[PBEsol] caesium calcium iodide (CsCaI3) in R-3c, no. 167: theoretical max. energy gap near EF = 3.757 eV, theoretical gap between the highest occupied and lowest unoccupied levels = 3.757 eV